First-principles data

Task: estimate the r2SCAN, with a whole hole result for tetragonal Sr2CuO2Cl2 (I4/mmm) (element: O, hole: whole).
Answer: first inflection point of the O K-edge with a full core hole 528.6 eV, energy of the first absorption maximum at the oxygen K edge in the full-core-hole (FCH) approximation 529.2 eV, X-ray absorption cross section at the first maximum of the oxygen K edge in the full-core-hole approximation 0.304 Mb and energy of the strongest O K-edge peak (full core hole) 533.9 eV